hydrogen-terminated silicon (111) surface (one H per topmost atom) after replacing 0.9 hydrogen atoms per square nanometer with chlorine, recoil ejection of SiCl from the surface, COM kick to SiCl along the outward normal, 3 Si-Si bonds to slab, group's Si at depth 2.09 Å from topmost atom, A_cell = 1.15 nm², T = 0 K by PBEsol on r2SCAN geometries (remark: the same calculation in r2SCAN missed its lab check on differences between elements' cohesive energies) → frozen-atom removal energy (to take neutral SiCl far away with every atom frozen) 6.13 eV